{"compound": "MoPaTbO6", "space_group": "P4_2nm, #102", "method": "r2SCAN", "remark": "4f levels left out", "formation energy with spin-orbit coupling [eV/atom]": -3.197}
{"compound": "NpTb2Cs2Se6", "space_group": "C2/m, #12", "method": "r2SCAN+rVV10", "remark": "4f levels left out", "formation energy with spin-orbit coupling [eV/atom]": -1.931}
{"compound": "PuErRb2Te4", "space_group": "P2/m, #10", "method": "r2SCAN+rVV10", "remark": "4f levels left out", "formation energy with spin-orbit coupling [eV/atom]": -1.519}
{"compound": "PuTb3Na4S8", "space_group": "R-3m, #166", "method": "r2SCAN", "remark": "4f levels left out", "formation energy with spin-orbit coupling [eV/atom]": -2.083}
{"compound": "UTbSe4", "space_group": "C2/m, #12", "method": "r2SCAN+rVV10", "remark": "4f levels left out", "formation energy with spin-orbit coupling [eV/atom]": -1.648}
{"compound": "USm2O6", "space_group": "Immm, #71", "method": "r2SCAN", "remark": "4f levels left out", "formation energy with spin-orbit coupling [eV/atom]": -3.716}
{"compound": "HoPaSi2O8", "space_group": "I-4m2", "method": "r2SCAN", "remark": "4f levels left out", "formation energy with spin-orbit coupling [eV/atom]": -3.545}
{"compound": "NpPr3Cs3S8", "space_group": "R-3m, #166", "method": "r2SCAN+rVV10", "remark": "4f levels left out", "formation energy with spin-orbit coupling [eV/atom]": -2.062}
{"compound": "PuSm2Sr3N6", "space_group": "C2/m, #12", "method": "r2SCAN", "remark": "4f levels left out", "formation energy with spin-orbit coupling [eV/atom]": -1.309}
{"compound": "NpDyLi2O6", "space_group": "R-3, #148", "method": "r2SCAN", "remark": "4f levels left out", "formation energy with spin-orbit coupling [eV/atom]": -2.922}